Ba3Fe2GeO9 in P-3m1, No. 164, keeping the Ba3Fe2SnO9 lattice / M06-SX / magnetic moment per atom: 0.5 μB per atom
Fe2InSi in P4/mmm, spins ferromagnetic / HISS / magnetic moment per atom: 1.1 μB per atom
TiFe3Al2 in P4/mmm, No. 123 / AM05 / magnetic moment per atom: 0.2 μB per atom
AgMnO2 in P-1, No. 2 / PBE0 / magnetic moment per atom: 0.0 μB per atom
Hf4Fe3Rh in P4/mmm, No. 123 / TASK / magnetic moment per atom: 0.4 μB per atom
TiAu2Al in P4/mmm, No. 123 / r2SCAN-L / magnetic moment per atom: 0.3 μB per atom
LaTa2Fe3 in P4/mmm, No. 123, (110)-layered antiferromagnetic order / BEEF-vdW / magnetic moment per atom: 0.0 μB per atom
Rb2MgMnF6 in P4/mmm, +1.5% biaxial strain in the (001) plane / HSE (remark: not the ground state) / magnetic moment per atom: 0.5 μB per atom
Pt7Ni in Fm-3m, No. 225, -3% [111] uniaxial strain, lateral dimensions fixed / GGA-PBEsol / magnetic moment per atom: 0.2 μB per atom
L12 PtNi3 in Pm-3m, No. 221 / optPBE-vdW / magnetic moment per atom: 0.6 μB per atom; vs experiment: saturation moment per atom = 0.38 μB (Cu3Au type (L1_2), ordered, annealed, ordered; extrapolated to 0 K)
Fe3Co3Pt2 in Fmmm, -1.5% biaxial strain in the (010) plane / HSE (remark: doubtful: the cells may be in different spin or electronic states, so their differences needn't come from the stated change) / magnetic moment per atom: 2.0 μB per atom
Sr2ReCdO6 in Fm-3m / TASK / magnetic moment per atom: 0.1 μB per atom
Na2MnF6 in P-31m, No. 162 / GGA-PBEsol / magnetic moment per atom: 0.3 μB per atom
TiNbMo2O6 in R3, No. 146 / HSE / magnetic moment per atom: 0.3 μB per atom
Fe4Rh in I4/m, No. 87 / WC / magnetic moment per atom: 2.2 μB per atom; vs experiment: Fe0.8Rh0.2 (alloy): saturation moment per atom = 2.42 μB
CoNi2Pd in P4/mmm, No. 123, (001) in-plane biaxial strain of +2% / WC / magnetic moment per atom: 0.9 μB per atom